Calculated properties

YVO4 (yttrium orthovanadate) (I4_1/amd) by DFT (r2SCAN) => Y root mean square displacement (1D RMSD) at 298 K 0.069 Å, V root mean square displacement (1D RMSD) at 298 K 0.067 Å, O root mean square displacement (1D RMSD) at 298 K 0.096 Å
SrB2S4 (P2_1/c), holes by r2SCAN + SOC => Seebeck coefficient (1e+18 cm⁻³ doping, 600 K) 707 μV/K, Seebeck coefficient (1e+19 cm⁻³ doping, 600 K) 508 μV/K, Seebeck coefficient (1e+20 cm⁻³ doping, 600 K) 310 μV/K, Seebeck coefficient (1e+21 cm⁻³ doping, 600 K) 111 μV/K
Ag3Bi3SnSe8 (silver bismuth tin selenide) (R-3m), holes by HSE06 + SOC => maximum PF/τ at 300 K with a Seebeck coefficient of at least 100 μV/K in magnitude 17 ×10¹⁰ W/(m K² s)
RbBeI3 (rubidium beryllium iodide) (C2/m) by r2SCAN+rVV10 => ω_max 495 cm-1, highest longitudinal-optic mode frequency at the Brillouin zone centre 495 cm-1, average phonon frequency ⟨ω⟩ 135 cm-1, Debye temperature from the first moment of the phonon density of states 259 K, largest phonon band gap 168 cm-1, zero-point energy 25.1 meV atom⁻¹